Calculated properties

- monoclinic cobalt monogermanide in C2/m, (100) surface plane, t_film = 5.7 Å: PET-OMat-S (machine-learned potential) surface energy 1.7 J/m²
- InAlN2 in R-3m, (11-20) surface plane, t_film = 6.1 Å: rVV10 (remark: doubtful: it includes the strain energy of another functional's geometry) surface energy 1.7 J/m²
- Pt2GeSi in Pmn21, (100) surface, 7.3 Å film: SevenNet-l3i5 (machine-learned potential) surface energy 1.1 J/m²
- yttrium scandate (YScO3) in P3m1, (11-20) surface plane, t_film = 7.1 Å: PBEsol (remark: doubtful: it includes the strain energy of another functional's geometry) surface energy 1.3 J/m²
- Mg2SnSiN4 in I-4, (100) surface, 11.8 Å film: PBE+D3 (remark: doubtful: it includes the strain energy of another functional's geometry) surface energy 3.1 J/m²
- NaCl-type ytterbium telluride, (001) surface plane, t_film = 9.3 Å: PBEsol surface energy 0.5 J/m²
- GaIn4P4As in Cm, (010) surface plane, t_film = 6.2 Å: PBEsol surface energy 0.7 J/m²
- sphalerite (zinc sulfide), (110) surface plane, t_film = 11.4 Å: LDA (remark: doubtful: it includes the strain energy of another functional's geometry) surface energy 0.7 J/m²
- LiBC5 in Amm2, (010) surface plane, t_film = 3.8 Å: PBEsol (remark: doubtful: it includes the strain energy of another functional's geometry) surface energy 3.7 J/m²
- Bi2Mg2Ca in P-3m1, (0001) surface plane, t_film = 15.2 Å: PW91 (remark: doubtful: it includes the strain energy of another functional's geometry) surface energy 0.5 J/m²
- GaAuTe2 in P3m1, (11-20) surface plane, t_film = 8.8 Å: LDA surface energy 0.2 J/m²
- GaTl2InSe4 in P2/m, (110) surface plane, t_film = 17.0 Å: PBEsol surface energy 0.3 J/m²
- Al2AsSb in R3m, (11-20) surface plane, t_film = 10.4 Å: LDA surface energy 0.7 J/m²
- ZrHfCO in R3m, (11-20) surface plane, t_film = 6.5 Å: PBEsol surface energy 2.9 J/m²
- MoWTa in Fmm2, (010) surface plane, t_film = 11.3 Å: PBEsol surface energy 3.1 J/m²
- w-boron nitride in P6_3mc, (11-20) surface plane, t_film = 5.1 Å: r2SCAN (remark: doubtful: it includes the strain energy of another functional's geometry) surface energy 2.3 J/m²
- PbSbAsO6 in P312, (11-20) surface plane, t_film = 5.1 Å: LDA (remark: doubtful: it includes the strain energy of another functional's geometry) surface energy 0.9 J/m²
- Ni2LaP2 in I4/mmm, (100) surface plane, t_film = 8.0 Å: LDA surface energy 1.6 J/m²
- tantalum carbide (TaC) in P6_3/mmc, (11-20) surface plane, t_film = 3.7 Å: PBEsol (remark: doubtful: it includes the strain energy of another functional's geometry) surface energy 2.5 J/m²; vs expt.: TaC (phase not stated): mean surface energy 1.29 J/m² (1373 K)
- molybdomenite (lead selenite), (001) surface plane, t_film = 6.4 Å: r2SCAN surface energy 0.2 J/m²
- Cd2NF in R-3m, (11-20) surface plane, t_film = 6.9 Å: PBEsol+D3(BJ) (remark: doubtful: it includes the strain energy of another functional's geometry) surface energy 1.3 J/m²
- Al2PAs in R3m, (11-20) surface plane, t_film = 9.9 Å: rSCAN (remark: doubtful: it includes the strain energy of another functional's geometry) surface energy 0.9 J/m²
- Ga2PSb in P3m1, (11-20) surface plane, t_film = 6.1 Å: MACE-MPA-0 (machine-learned potential) surface energy 0.4 J/m²
- InAlO3 in R3c, (11-20) surface plane, t_film = 10.4 Å: PBE surface energy 1.2 J/m²
- Zn2HfBa in P4/mmm, (110) surface plane, t_film = 7.5 Å: PET-MAD-S 1.6 (machine-learned potential) surface energy 0.7 J/m²
- MnP-type zirconium monotelluride in Pnma, (100) surface plane, t_film = 11.1 Å: PET-MAD-S 1.6 (machine-learned potential) surface energy 1.3 J/m²
- WMo3 in R-3m, (0001) surface, 5.4 Å film: LDA (remark: doubtful: it includes the strain energy of another functional's geometry) surface energy 3.6 J/m²
- tetragonal zirconia, (100) surface plane, t_film = 9.1 Å: PET-OMat-S (machine-learned potential) surface energy 1.4 J/m²; vs expt.: ZrO2 (tetragonal, P42/nmc): mean surface energy 0.9 J/m² (nanostructure, surface enthalpy, nanocrystalline samples, area from XRD crystallite size, oxide melt solution calorimetry)
- CuCo in P-3m1, (10-10) surface plane, t_film = 6.5 Å: MACE-MPA-0 (machine-learned potential) surface energy 1.8 J/m²
- CdAu3 in Pm-3m, (111) surface plane, t_film = 4.9 Å: PET-MAD-S 1.6 (machine-learned potential) surface energy 0.7 J/m²
- cesium tin(IV) iodide (Cs2SnI6) in Fm-3m, (111) surface plane, t_film = 6.7 Å: PBEsol+D3 (remark: doubtful: it includes the strain energy of another functional's geometry) surface energy 0.2 J/m²
- silver copper sulfide (AgCuS) in Cmcm, (100) surface plane, t_film = 3.9 Å: PBE (remark: doubtful: it includes the strain energy of another functional's geometry) surface energy 0.2 J/m²